Simulation summary

Formula; Space group; Case; Theory; Formation energy E_f [eV]
AlLuSi; Cmcm; neutral Lu-on-Al antisite defect, 36-atom supercell, referenced to the pure elements; r2SCAN meta-GGA; 0.87